Computed values

alpha-Al2O3 [R-3c], vacancy of O next to a vacancy of O, net spin 1 μB at charge +1 and 0 μB at charge 0
functional: r2SCAN meta-GGA
remark: such values missed their lab check
0 K emission peak width (FWHM) for capture of a CBM electron by the +1 charge state: 0.67 eV
emission bandwidth at 0 K for hole capture by a center of charge 0: 0.68 eV

a-In-Zn-O (cation ratio In:Zn = 1:2), Zn atom (bonded to 4 O; 3.68 Å from the defect) at an O vacancy holding two H (charge 0; as two H on metals; the missing O was bonded to 2 In and 1 Zn; nearest metals Zn at 1.8 Å, In at 1.9 Å, In at 2.4 Å, In at 3.1 Å and Zn at 3.6 Å)
functional: r2SCAN meta-GGA
remark: such values missed their lab check; a learned potential made the glass
⁶⁷Zn NQCC (C_Q): 19.1 MHz
asymmetry η_Q of the quadrupole coupling tensor: 0.17

Si dangling bond backed by two O and one Si near the SiO2/Si(001) interface (model 2), 0.9 Å into the amorphous SiO2 from interface 1, total charge 0, reaction: Si-F + H2O → Si-OH + HF
functional: RPBE + transition-state theory with a kT/h prefactor
remark: one path at one site in one model; not checked against measurements
log₁₀ of the forward reaction rate (s⁻¹) including zero-point energy at 125 °C: -6.2
log₁₀ of the forward reaction rate (s⁻¹) including zero-point energy at 400 °C: 1.9

bixbyite In2O3 [Ia-3], silicon substituting for oxygen (Si_O), charge +4, Si relaxed off the site, like an interstitial beside a vacancy
functional: HSE06 hybrid DFT
Si–O distance (4th nearest O among the neighbors of Si and of its original site): 1.65 Å
longitudinal spring constant between silicon and its 4th nearest oxygen atom among the neighbors of its relaxed and initial positions: 21.0 eV/Å²
d(Si–In) for the 2 closest In neighboring Si or its starting site: 2.84 Å
Si–In stretching force constant for the 2 nearest In atoms among the neighbors of Si and of its initial site: 5.7 eV/Å²
interatomic distance from Si to its 3rd nearest In among the neighbours of Si and of its original site: 2.88 Å
Si–In stretching force constant for the 3rd nearest In among the neighbors of Si and of its initial site: 4.3 eV/Å²

AlClI3* → AlClI2* + I*, Al/Cu-terminated θ-CuAl2(101)
functional: r2SCAN+rVV10//rev-vdW-DF2
remark: the same calculation in rev-vdW-DF2 missed its lab check
intrinsic activation energy of the surface step, from the adsorbed reactant: 0.13 eV

NbB2 [P6/mmm], silicon substituting for niobium (Si_Nb)
functional: r2SCAN meta-GGA
remark: not checked against measurements; the ideal crystal is unstable in this method
dissolution energy of Si with elemental bulk Si and Nb as reference states: 5.10 eV

rutile TiO2 [P42/mnm], Ta on Ti's site, charge 0, spin 1/2, about C2v symmetry, nucleus: Ti with 6 O at 1.92 to 2.00 Å, 3.56 Å from the atom with the most spin, mean of 2 alike
functional: PBEsol on HSE06 geometries
remark: hardly checked against measurements for such a metal; the defect's images may have set the spin's place; the orbital term is left out, and may be large
A_dip(⁴⁷Ti) (A∥ = A_iso + 2A_dip): -0.35 MHz

alpha-quartz SiO2 [P3221], Ge on Si's site next to interstitial Li, charge 0, spin 1/2, about C1 symmetry, nucleus: Li with 4 O at 1.83 to 2.00 Å and 1 Si at 2.58 Å, part of the defect, 2.75 Å from the atom with the most spin
functional: PBEsol on HSE06 geometries
remark: this charge is never the stable one
⁷Li isotropic hyperfine coupling constant: 1.06 MHz
lithium-7 axial hyperfine parameter (A∥ − a_iso)/2: 1.02 MHz
⁷Li quadrupole coupling constant (QCC): -0.14 MHz
Voronoi spin population of the atom: 0.003 electrons

wurtzite CdSe [P63mc], I on Se's site
functional: HSE06 hybrid DFT
remark: this method missed its lab check
highest thermodynamically stable charge state: 1 e
lowest value of q among the stable charge states: 0.00 e

a-Ga-Zn-O (cation ratio Ga:Zn = 1:2), Zn atom (with a share of the trapped electrons; neighbours O at 1.94 and 1.97 Å; nearest metal Zn at 2.37 Å; 2.89 Å from the defect) at interstitial H (charge -1; as a hydroxyl; nearest metals Ga at 2.4 Å, Zn at 2.4 Å, Zn at 2.5 Å, Zn at 2.6 Å and Zn at 2.7 Å)
functional: r2SCAN meta-GGA
remark: a learned potential made the glass; metals trap two of the electrons, and in HSE06 such forms are almost never as stable as charge +1
excess s-electron population in the atomic sphere over that of the same atom in the absence of the defect: 0.21

BiSbTe3 [P2/m], lithium substituting for bismuth (Li_Bi), an ordered alloy
functional: r2SCAN+rVV10
lithium Bader net charge at a total defect charge of -2: 0.89 e

InGaZnO4 [P2/m], vacancy of O, Ga and Zn ordered in rows, charge +1, spin 1/2, on the O site with 3 In and 1 Zn at a mean 2.12 Å, about Cs symmetry, nucleus: In with 5 O at 2.12 to 2.20 Å, with the most spin
functional: HSE06 hybrid DFT
remark: this charge is never the stable one
¹¹⁵In nuclear quadrupole coupling constant: 174 MHz
asymmetry of the EFG tensor: 0.12
Voronoi spin population of the atom: 0.151 electrons
s-orbital spin population in the atom's PAW sphere: 0.037 electrons
integrated p spin density inside the atomic PAW sphere: 0.022 electrons
d-orbital spin population in the atom's PAW sphere: 0.008 electrons

amorphous Ga-Zn oxide (Ga:Zn = 5:1), O atom (bonded to 3 Ga; 3.12 Å from the defect) at an O vacancy with one H 3.9 Å away (charge +1; as H on metal; the missing O was bonded to 3 Ga; the metals nearest to the vacant site are Ga at 1.8 Å, Ga at 2.1 Å, Ga at 2.4 Å, Ga at 2.9 Å and Ga at 3.2 Å)
functional: LAK on r2SCAN geometries
remark: such values missed their lab check; a learned potential made the glass
nuclear quadrupole coupling constant C_Q of ¹⁷O: 5.52 MHz

an N vacancy with added H near the interface of Al2O3 on GaN(0001), 0.9 Å into the GaN from interface 2, the N face, (000-1), of GaN against Al2O3
functional: r2SCAN meta-GGA
remark: one site in one model; includes a wider rearrangement of the stack; not checked against measurements
H trapping energy relative to the H interstitial 5.1 Å into GaN (positive = bound), E_F = E_C of GaN: 1.27 eV

GaAs, rhodium substituting for gallium (Rh_Ga), net spin 1 μB at charge +1 and 2 μB at charge 0
functional: HSE06 hybrid DFT
remark: the spin is unsure
trap level E_t − E_v (1+/0): 0.37 eV
trap depth E_c − E_t (1+/0): 0.98 eV

ferroelectric orthorhombic HfO2, magnesium substituting for hafnium (Mg_Hf), net spin 0 μB at charge 0 and 1 μB at charge -1
functional: HSE06 hybrid DFT
remark: one charge is never the lowest (negative U); such energies were too low in their lab check
classical (Franck-Condon) emission energy for radiative electron capture at charge 0: 0.14 eV
vertical excitation energy from the VBM to the defect level, initial charge state 0: 5.95 eV

formation of Si(OH)2(OCH3)(OSiH3) and H2O from Si(OH)2(CH3)(OSiH3) and H2O2 in aqueous solution, undissociated molecules at 1 mol/L in pure water, no explicit solvent
functional: ωB97M-V/SMD//B3LYP-D4
remark: checked against only a few measurements
reaction Gibbs energy Δ_rG at 25 °C: -326.9 kJ/mol
ΔE_elec of reaction: -343.6 kJ/mol

polar orthorhombic (Pca21) ZrO2 with Ga on 12.5% of the cation sites and compensating vacancies on 3.12% of the O sites, clamped to the polar phase's (001) plane at -2% biaxial strain, in its own lowest orientation, one quasi-random Zr28Ga4O62 cell
functional: r2SCAN+rVV10
remark: not checked against measurements
shortest cell edge in the pseudocubic setting: 4.942 Å
median of the three pseudocubic lattice parameters: 5.157 Å
length of the longest pseudocubic cell edge: 5.287 Å

MoCl2 on Si-precovered (17.7 nm⁻²), Si-terminated Mo3Si(110), 1.35 nm² cell
functional: r2SCAN+rVV10//rev-vdW-DF2
remark: the same calculation in rev-vdW-DF2 missed its lab check on clean surfaces; the surface itself rearranges; an adsorbed state may be short-lived; the search may have missed a lower arrangement of the layer
formation energy relative to Mo(s), HCl(g) and H2(g): -2.19 eV
adsorption energy difference from the bare surface (positive if weaker): -0.07 eV

one F atom on free-standing pristine monolayer 1H-MoS2, where it lands
functional: rev-vdW-DF2 on r2SCAN+rVV10 geometries
total magnetic moment: 1 Bohr magnetons

reaction WCl6(g) + (CH3)3CNH2(g) → W(s) + CH3CCH(g) + HCN(g) + 6 HCl(g)
functional: ωB97M(2) with measured sublimation enthalpies
remark: the same calculation in ωB97M-V missed its lab check
ΔH(298 K) of reaction: 4.97 eV

reactant complex of the gas-phase insertion Ti(CH3)2Cp2 + SiH2 → Ti(SiH2CH3)(CH3)Cp2, singlet
functional: ωB97X-D3(BJ)
Ti–C separation for the bond that undergoes scission in the reaction: 2.18 Å
titanium-carbon bond order from Mayer analysis for the bond that the reaction breaks: 0.91
distance between the Ti and Si atoms that become bonded in the reaction: 4.37 Å
Mayer bond order of the Ti–Si bond formed in the reaction: 0.09
distance between the Si and C atoms that become bonded in the reaction: 2.34 Å
Mayer bond order of the Si–C bond formed in the reaction: 0.43

antipolar o-phase of ZrO2 with space group P 2_1/b 2_1/c 2_1/a (Pbca), clamped to the polar phase's (011) plane at +1% biaxial strain, in its own lowest orientation
functional: r2SCAN meta-GGA
remark: not checked against measurements
film energy relative to the polar orthorhombic phase (Pca2_1) film: -3.4 meV per formula unit

Au/V(110), single adatom at a close-packed step
functional: transition-state theory on RPBE with PBEsol's prefactor
remark: the same calculation in r2SCAN+rVV10 missed its lab check on barriers
k_edge per path for hopping along the step foot (T = 25 °C): 5.6e+07 s⁻¹
k_edge per path for hopping along the step foot (T = 100 °C): 4.3e+08 s⁻¹
k_edge per path for hopping along the step foot (T = 250 °C): 4.4e+09 s⁻¹
k_edge per path for hopping along the step foot (T = 400 °C): 1.6e+10 s⁻¹

(Sr, Hf) co-doped layered hexagonal AlN with 4.17% Sr and 4.17% Hf on the cation sites, layers held flat, stress-free, one quasi-random Al44Sr2Hf2N48 cell
functional: DFT-LDA
remark: not checked against measurements
relative energy with respect to the wurtzite phase: 195.0 meV per formula unit

ZnO, lithium substituting for zinc adjacent to copper substituting for zinc (Li_Zn–Cu_Zn), charge -1, spin 1/2, about Cs symmetry
functional: DD-PBE0 on HSE06 geometries
total copper spin population: 0.78 electrons
total lithium spin population: 0.00 electrons
total oxygen spin population: 0.21 electrons
total zinc spin population: 0.01 electrons

Mg replacing W at the (114)[1-10] STGB in C11b WSi2, one solute atom per 0.82 nm²
functional: RPBE
remark: not checked against measurements
change in Griffith work of interfacial separation per solute atom (Rice-Wang, negative if embrittling), solute at the energetically preferred site on either fracture surface: -1.79 eV

amorphous mixed oxide of indium, gallium and zinc in the atomic proportions 5:1:6, Zn atom (bonded to 3 O; to 4 O without the defect; 1.78 Å from the defect) at an O vacancy holding one H (charge -1; as H on metal; the missing O was bonded to 2 In and 2 Zn; nearest metals Zn at 1.8 Å, In at 1.9 Å, In at 1.9 Å, Zn at 2.5 Å and Zn at 3.1 Å)
functional: r2SCAN meta-GGA
remark: such values missed their lab check; a learned potential made the glass; the structure isn't a minimum in HSE06; metals trap two of the electrons, and in HSE06 such forms are almost never as stable as charge +1
⁶⁷Zn NQCC (C_Q): -10.0 MHz
asymmetry η_Q of the quadrupole coupling tensor: 0.64

polar Pca2₁ phase of Hf0.5Zr0.5O2 with 6.25 cat.% Sr and compensating vacancies on 3.12% of O sites, clamped to the polar phase's (111) plane at 0% biaxial strain, in its own lowest orientation, one quasi-random Hf15Zr15Sr2O62 cell
functional: HSE06 on r2SCAN+rVV10 geometries
remark: not checked against measurements
film energy relative to the polar orthorhombic phase (Pca2_1) film: -0.2 meV per formula unit

2H-WS2 [P63/mmc], Cl on S's site, net spin 0 μB at charge +1 and 1 μB at charge 0
functional: HSE06 hybrid DFT
remark: from an extrapolated curve; such values missed their lab check
Franck–Condon relaxation energy in charge state 0 after a vertical transition from charge state +1: 0.20 eV
Huang–Rhys factor S for relaxation in charge state 0 from the geometry of charge state +1: 12

bulk crystalline CrF3 [R-3c], etch reaction CrF3(s) + 3 HCl(g) → CrCl3(g) + 3 HF(g)
functional: rev-vdW-DF2//r2SCAN+rVV10
remark: only r2SCAN+rVV10 has a lab check's verdict
overall reaction energy per atom removed: 2.44 eV

amorphous-phase Ta2O5, one Kr atom, at one cell's lowest site, centred 2.81 Å from the nearest atom of the undisturbed glass, closest contact Kr to O 2.96 Å
functional: r2SCAN on r2SCAN+rVV10 geometries
remark: not checked against measurements; a learned potential made the glass
ΔE_sol (free gas → dissolved state, negative if exothermic): 0.44 eV